Computed values

| compound | symmetry | system | functional | remark | result |
|---|---|---|---|---|---|
| LiTaO3 | R3c, rhombohedral | decohesion between adjacent (10-11) planes, LiNbO3 structure type, corrugated cleavage plane, 0.60 Å interlock, both surfaces O-terminated | PBEsol on rescaled r2SCAN geometries | not checked against measurements; may depend on the slab's thickness; this cut was chosen for its relaxed work, and a flat one may break fewer bonds | unrelaxed cleavage energy (total for both faces) 5.64 J/m2 |
| SrO | Fm-3m, cubic | decohesion between adjacent (210) planes, strontium and oxygen in the top layer of each fracture surface, split between planes spaced 1.15 Å apart | r2SCAN | not checked against measurements | unrelaxed cleavage energy (total for both faces) 2.39 J/m2; maximum traction under rigid separation 13.6 GPa; crack opening at the maximum of the traction–separation curve 0.6 Å; unrelaxed cleavage energy per broken bond 0.74 eV |
| Si3N4 | P63/m, hexagonal | decohesion between adjacent (11-21) planes, Si-terminated on both sides, β-Si3N4-type lattice, cut where adjacent atomic planes are 0.52 Å apart | r2SCAN+rVV10 on r2SCAN geometries | not checked against measurements | unrelaxed cleavage energy (total for both faces) 8.91 J/m2; maximum traction under rigid separation (estimated at the r2SCAN peak-traction opening) 69.0 GPa |